Simulation summary

At the DD-RSH-CAM level, Ge-site Rh in cristobalite-like germanium diselenide [I-42d, No. 122] shows a nearest-neighbour Rh–Se distance, charge state -3 of 2.38 Å and a displacement of Rh from the lattice site in charge state -3 of 0.59 Å.